- Tl$_2$Li$_4$ICl$_5$ (I$\bar{4}$2m): hybrid DFT (HSE06) electron effective mass m* 0.82 m0